Al2TeSe [P-6m2] was studied in optPBE-vdW, where its lowest optical phonon at the zone centre (negative if imaginary) equals 17.13 cm⁻¹. Ag$_{2}$SrSiS$_{3}$Se [P1, triclinic] was studied in PET-MAD-S 1.6 (machine-learned potential), where its lowest optical phonon at the zone centre (negative if imaginary) equals 49.80 cm⁻¹.